{"compound": "(111) surface of SrF2", "system": "top Sr atom (originally bonded to 7 F) carrying 2 acnac (the surface has 2 F fewer; acnac = 4-iminopent-2-en-2-olate), 1.29 nm² cell", "method": "r²SCAN+rVV10", "Sr Bader charge [e]": 1.71, "combined Bader charge of the ligands [e]": -1.68, "outward movement of the Sr atom [Å]": 0.08, "minimum bond length of the Sr atom to the surface [Å]": 2.43, "residual coordination number of the Sr atom to the surface": 5}